First-principles data

Hf2TiS3Se3 [P3m1] | optB88-vdW | energy of formation: -1.56 eV/atom
Ta2WB4 [Immm] | r2SCAN | energy of formation: -0.57 eV/atom
Hf2GaAs3 [P-4m2] | BEEF-vdW | energy of formation: -0.66 eV/atom
Ga2AlP2As [Cm] | LDA | energy of formation: -0.43 eV/atom
Cs2TeBr4I2 [I4/mmm] | PET-OMAD-S+D3(BJ) (machine-learned potential) | energy of formation: -1.32 eV/atom
Sr2AuZn [R3m] | PET-OMat-S (machine-learned potential) | energy of formation: -0.49 eV/atom
Cd3SnSe4 [Pm-3m] | PBEsol | energy of formation: -0.47 eV/atom
Ag2InGaSSe3 [P1] | LDA | energy of formation: -0.43 eV/atom
ThSF2 [Pmmn] | MS0 | energy of formation: -3.38 eV/atom
CuPtNiAl3 [P4mm] | MACE-MPA-0 (machine-learned potential) | energy of formation: -0.60 eV/atom
Y2CuPd [Fm-3m] | vdW-DF3-opt2 | energy of formation: -0.59 eV/atom
InGaAlAs3 [Cm] | r2SCAN | energy of formation: -0.48 eV/atom
Nb2WB6 [R-3m] | AM05 | energy of formation: -0.60 eV/atom
NbSi [Pnma] | r2SCAN+rVV10 (remark: doubtful: it includes the strain energy of another functional's geometry) | energy of formation: -0.61 eV/atom
SrHN [I4mm] | PBEsol | energy of formation: -0.77 eV/atom
RbVN2 [Fd-3m] | SCAN | energy of formation: -0.96 eV/atom
Sc2SnGeO7 [Cm] | LDA (remark: doubtful: it includes the strain energy of another functional's geometry) | energy of formation: -2.80 eV/atom
Co2PdSi2 [P4/mbm] | GAM | energy of formation: -0.84 eV/atom
CsRbSb2STe3 [P1] | r2SCAN+D3(BJ)-ATM (remark: doubtful: it includes the strain energy of another functional's geometry) | energy of formation: -0.67 eV/atom
K2InH5 [P4/mmm] | PET-MAD-S 1.6+D3(BJ) (machine-learned potential) | energy of formation: -0.11 eV/atom
InNiCu2Sn8 [I4/mmm] | r2SCAN | energy of formation: 0.10 eV/atom
In2TlAl2Sb5 [Imm2] | r2SCAN | energy of formation: -0.17 eV/atom
MnHfO3 [R-3] | mBEEF (remark: doubtful: it includes the strain energy of another functional's geometry) | energy of formation: -3.04 eV/atom
InGa2Sb3 [I-4m2] | PET-MAD-S 1.6+D3(BJ) (machine-learned potential) | energy of formation: -0.20 eV/atom
Mo3HfS7Te [P3m1] | rVV10 | energy of formation: -0.93 eV/atom
MgAg2SnTe4 [P-42m] | PBEsol | energy of formation: -0.25 eV/atom
Ga2AlInN2As2 [Pm] | vdW-DF-cx | energy of formation: -0.43 eV/atom
Nb2SiP [P4mm] | rVV10 | energy of formation: -0.45 eV/atom
BaSnSeTe [Pmm2] | LDA (remark: doubtful: it includes the strain energy of another functional's geometry) | energy of formation: -1.09 eV/atom
Pb3Si3Ge2 [Pmm2] | r2SCAN | energy of formation: 0.28 eV/atom
TaMo2N [C2/m] | vdW-DF3-opt1 | energy of formation: -0.49 eV/atom
TeSbBr [P3m1] | LDA | energy of formation: -0.50 eV/atom